Simulation summary

| Formula | System | Method | Remark | Average effective coordination number of Al | Mean Al–ligand bond length [Å] | Average Bader charge of Al [e] | Smallest Al-to-H distance r_min [Å] | Mean Δ(bond vector) far from dopants [Å] |
|---|---|---|---|---|---|---|---|---|
| free-standing (111) slab of polar orthorhombic (Pca21) ZrO2 with 6 cation layers | polar axis c, with 1 × (OH⁻ added on the positive face and H⁺ added on the negative face), doped with 1 Al for Zr and 1 interstitial H per 46 Å² cell, dopants in the outermost cation layer at the polarization's positive face | r²SCAN+rVV10 | not checked against measurements | 4.9 | 1.852 | 2.50 | 2.29 | 0.00 |
| freestanding (111)-oriented monoclinic HfO2 (P21/c) thin film with a thickness of 6 cation layers | unpassivated, 1 Al on Hf sites plus 1 interstitial H per 49 Å² surface cell, dopants in the subsurface cation layer | r²SCAN+rVV10 | not checked against measurements | 4.0 | 1.783 | 2.48 | 2.54 | 0.04 |